DFT (PBE) gives ordered Si₁.₅Ge₀.₅C [Cm, no. 8] (at 6 GPa) a N(E) within ~0.4 eV of EF of 0.178 states/eV per atom.